Simulation summary

bilayer of WSiGeN4 (N-Ge-N-W-N-Si-N from the bottom) on WSi2N4 in AbBcBbA CbBaBbC stacking, stacking listed bottom to top, anions in uppercase, layers strained to a common in-plane lattice constant
functional: HSE06 on r²SCAN+rVV10 geometries
remark: not checked against measurements
Γ-point valence band edge referenced to the upper vacuum level: -4.911 eV
layer 1 contribution to the VBM (layers counted from the bottom): 99 %
layer 2 contribution to the VBM (layers counted from the bottom): 1 %
E_CBM(K) − E_vac (top side): -2.976 eV
layer-projected weight of the conduction band minimum (CBM) on layer 1 from the bottom: 0.00 %
layer-projected weight of the conduction band minimum (CBM) on layer 2 from the bottom: 100 %

a bilayer of GaSe-type GaInS2 (S-Ga-In-S from the bottom) in AbbA BaaB stacking, sites lettered from the bottom, anions in capitals
functional: optB86b-vdW
remark: not checked against measurements
valence band edge E_v relative to the vacuum above the top surface: -6.549 eV
conduction band minimum relative to the top vacuum level: -5.138 eV

bilayer of GaSe-type Ga2SSe (S-Ga-Ga-Se from the bottom) on ZrS2 in AbC AccA stacking, stacking listed bottom to top, anions in uppercase, layers strained to a common in-plane lattice constant
functional: r²SCAN+rVV10
remark: not checked against measurements
VBM relative to the vacuum level above (at 0.17 of the way from Γ to K): -6.050 eV
layer 1 contribution to the VBM (layers counted from the bottom): 11 %
layer 2 contribution to the VBM (layers counted from the bottom): 89 %
M-point conduction-band minimum (CBM) measured from the upper-surface vacuum level: -5.065 eV
layer-projected weight of the conduction band minimum (CBM) on layer 1 from the bottom: 99 %
layer-projected weight of the conduction band minimum (CBM) on layer 2 from the bottom: 1 %

NbOI₂-type HfOBr₂ monolayer, geometry optimization started from a polar phase
functional: r²SCAN+rVV10
remark: not checked against measurements; it has no polar well; another form is lower than the polar one
Γ-point valence band edge referenced to the upper vacuum level: -7.055 eV
conduction band minimum at Γ relative to the top vacuum level: -4.367 eV